Computed values

RPBE gives an Mo(110) substrate with a pseudomorphic Al coating (remark: the same calculation in r2SCAN+rVV10 missed its lab check on wetting) a ΔEf (ML 1) per atom vs. unstrained bulk metal, negative for wetting of -0.73 eV, an energy per atom to add ML 2, referenced to strain-free bulk metal of -0.16 eV, an areal energy cost of depositing the first monolayer from the bulk metal (negative if favorable) of -1.65 J m-2, an energy released per atom on forming the first monolayer from free gas-phase atoms (positive if exothermic) of 3.89 eV and an energy of the substrate-capped first monolayer relative to the uncapped overlayer, per film atom of 0.70 eV.
PBEsol on HSE06 geometries gives a V_Ga-O_As pair in zinc blende gallium monoarsenide (charge -1, spin 1/2, about Cs symmetry, nucleus: As with 4 Ga at 2.45 to 2.47 Å, 4.16 Å from the atom with the most spin, mean of 2 alike, the lower in isotropic coupling's size of 2 such) an atomic spin population (Voronoi partitioning) of 0.021 electrons.
RPBE//rev-vdW-DF2 predicts that the decomposition of adsorbed CNH to adsorbed CN and adsorbed H on silicon-terminated TiSi(210) (indexed with b < c < a) has an Ea from the adsorbed reactant of 0.93 eV.
transition-state theory on ωB97M-V//r2SCAN+rVV10 gives the reaction CH3* + H* → CH2* + H2(g) (elimination from an adsorbed fragment; the group's H leaves with the other site's H) at an atom of a step's edge and the lower terrace's nearest (C-CH3 and Si-H) on stepped (0001) surface of 4H-SiC (bilayer step height), all other surface sites capped by H (surface cell area 2.62 nm²) (remark: not checked against measurements) a base-10 logarithm of the barrier-crossing rate constant in s⁻¹ at 1100 °C of 0.0, a base-10 logarithm of the barrier-crossing rate constant in s⁻¹ at 1350 °C of 2.0 and a base-10 logarithm of the barrier-crossing rate constant in s⁻¹ at 1600 °C of 3.5.
scalar-relativistic r2SCAN gives an isolated Cl⁰–Pt⁰ atom pair (lowest state found, referenced to the free atoms) (remark: not checked against measurements; lacks spin-orbit coupling, which matters here) a pair interaction energy at an interatomic distance of 1 Å of 132.6 eV, a pair interaction energy at an interatomic distance of 1.1 Å of 81.33 eV, a pair interaction energy at an interatomic distance of 1.2 Å of 49.78 eV, a pair interaction energy at an interatomic distance of 1.3 Å of 29.84 eV, a pair interaction energy at an interatomic distance of 1.4 Å of 17.02 eV and a pair interaction energy at an interatomic distance of 1.5 Å of 8.744 eV.
transition-state theory on optB88-vdW//r2SCAN+rVV10 predicts that the reaction [C2H5O]* + Ru(dmbd)(CO)3 → [C2H5O]Ru(dmbd)(CO)2* + CO (Ru(dmbd)(CO)3 = tricarbonyl(2,3-dimethylbutadiene)ruthenium) at a full inhibitor layer of ethanol (bound by EtOH → C2H5O* + ½ H2; 5.7 per nm²), less one molecule per cell, on bare Ru(0001) surface (at a gas pressure of 10 Pa, in a 1.57 nm² simulation cell) (remark: not checked against measurements; from a constrained structure, not a true saddle; the top may be a constrained point on the way into the layer; with estimated vibrations) has an Arrhenius parameter Ea for the rate constant from the adsorbed state at 250 °C of 1.20 eV, a decadic logarithm of the rate coefficient in s⁻¹ for reaction out of the adsorbed state at 250 °C of 0.5, a log10(k_−1/s⁻¹) for the reverse step at 250 °C of -3.4 and a base-10 logarithm of the reactive sticking coefficient, 250 °C of -13.8.
ωB97X-D3(BJ) predicts that gaseous ZnMe2(SMe2)⁻ (doublet, in loosely held pieces, anion of: (dimethyl sulfide)dimethylzinc) (remark: the ion is at best metastable) has a d_min(Zn–C) of 2.029 Å and a Zn–S interatomic distance of 2.342 Å.
HSE06 ΔSCF on r2SCAN+rVV10 geometries predicts that an O atom (bonded to H and C, and to Ga of the surface; donating an H bond to O) of intact adsorbed iPrOH on a-InGaZnO4 (6.9 OH/nm²) (adsorption density 0.86 nm⁻²) (remark: its lab check passed, but had no case like this; one small patch, and a learned potential made the glass; the surface is metastable, as it has a lower form) has an O 1s BE (vs. E_vac of the adsorbate-free surface, one-point calibration to experiment) of 537.88 eV and a binding energy offset of the oxygen 1s photoemission peak from the substrate's own peak of 3.35 eV.
harmonic transition-state theory on r2SCAN+rVV10//rev-vdW-DF2 predicts that the reaction SiO* → O* + Si* on Si-terminated MnP-type RhSi(011) (axes b < a < c) (remark: the same calculation in rev-vdW-DF2 missed its lab check on barriers) has a log10(kf/s⁻¹) at 200 °C of -1.6, a log10(kf/s⁻¹) at 300 °C of 1.0, a log10(kf/s⁻¹) at 400 °C of 2.9, a log10 of the reverse rate constant in s⁻¹ at 300 °C, per site at unit coverages of 12.3 and a log10 of the reactive sticking coefficient at 300 °C of 0.0.
harmonic transition-state theory on RPBE//rev-vdW-DF2 predicts that the elementary step SiH4* + * → SiH3* + H* on tetragonal MoSi2(112) with Si termination (remark: the reactant is unbound in this method, so this means little) has a log10(kf/s⁻¹) at 200 °C of 5.0, a log10(kf/s⁻¹) at 300 °C of 6.0 and a log10(kf/s⁻¹) at 400 °C of 6.7.
transition-state theory on HSE06-D3(BJ)//r2SCAN+rVV10 with a CCSD(T) cluster correction gives the etch step (*O)2SiF2 + COF2(g) → (*O)SiF3 + *OCOF (COF2 breaking the Si-O back bond) on a-SiO2 with a surface fluorine concentration of 4.1 at./nm² (Si center, neighbors before reaction F (1.56 Å), F (1.58 Å), O (1.60 Å) and O (1.61 Å), scission of the 1.61 Å bond, 1.45 nm² cell) (remark: r2SCAN+rVV10 missed its lab check on barriers; one patch of a glass that a learned potential made; one site of one small amorphous model; the surface is metastable, as it has a lower form) a log base 10 of the number of barrier crossings per second per open site from the gas at 25 °C and 1 Torr of -29.3, a log base 10 of the number of barrier crossings per second per open site from the gas at 250 °C and 1 Torr of -16.5, a log base 10 of the number of barrier crossings per second per open site from the gas at 600 °C and 1 Torr of -9.4, a log₁₀ of the surface reaction rate constant k (s⁻¹) from the adsorbed state at 25 °C of -23.2, a log₁₀ of the surface reaction rate constant k (s⁻¹) from the adsorbed state at 250 °C of -8.6 and a log₁₀ of the surface reaction rate constant k (s⁻¹) from the adsorbed state at 600 °C of -0.9.
RPBE predicts that pseudomorphic Rh on O-terminated TiN(111) (1 ML O at the next N positions) (remark: the same calculation in r2SCAN+rVV10 missed its lab check on wetting; an idealized termination) has a ΔEf (ML 1) per atom vs. unstrained bulk metal, negative for wetting of 1.98 eV, an energy per atom to add ML 2, referenced to strain-free bulk metal of -0.01 eV, an energy per atom to add ML 3, referenced to strain-free bulk metal of 0.24 eV, an areal energy cost of depositing the first monolayer from the bulk metal (negative if favorable) of 4.11 J m-2 and an energy released per atom on forming the first monolayer from free gas-phase atoms (positive if exothermic) of 3.01 eV.
transition-state theory on HSE06-D3(BJ)//r2SCAN+rVV10 predicts that tetrakis(dimethylamido)hafnium adsorbed on a full inhibitor layer of CF3COOH (bound by CF3COOH + NH2* → C2O2F3* + NH3; 3.4 per nm²), less one molecule per cell, on amorphous Si3N4 with 4.3 NH2 and 4.3 NH per nm² (1.16 nm² cell, gas at 10 Pa) (remark: not checked against measurements; one patch of a glass that a learned potential made; the slab has a lower form; with estimated vibrations) has a log10 θ_mol,eq (fractional, non-reactive) at 250 °C of -8.8.
rev-vdW-DF2 predicts that V_S point defect in a suspended 2H-WS2 monolayer has a favored charge state with the Fermi energy at the gap centre of 0.00 e.
r2SCAN+rVV10//rev-vdW-DF2 gives the decomposition of surface-bound Mo(CH2CHCHCH2)3 to surface-bound Mo(CH2CHCHCH2)2(CH2CHCCH2) and hydrogen adatom on Mo(110) (remark: the same calculation in rev-vdW-DF2 missed its lab check) an Ea from the adsorbed reactant of 0.53 eV and an ETS − E(gas-phase reactant) of -6.41 eV.
r2SCAN gives an O atom (bonded to 1 In and 3 Zn at 1.95 to 2.12 Å) in amorphous phase of In-Ga-Zn-O with 1:3:2 cation stoichiometry (non-defective cell, melt-quench realization 7) (remark: such values missed their lab check; a learned potential made the glass; the sign means little, as η is near 1) a C_Q (e²qQ/h) of ¹⁷O of 2.15 MHz and a ηQ of 0.91.